At the rev-vdW-DF2 level, the reaction MoO(Cp)* → Mo(Cp)* + O* on Mo(111) (remark: this method missed its lab check) shows a forward activation barrier from the adsorbed reactant of 0.65 eV. At the RPBE//rev-vdW-DF2 level, AlHCl* → AlH* + Cl* on Ru(0001) shows a forward activation barrier from the adsorbed reactant of 1.06 eV. According to RPBE//rev-vdW-DF2, CFCO(ads) → CF(ads) + CO(ads) on Rh(211) has a forward activation barrier from the adsorbed reactant of 0.65 eV.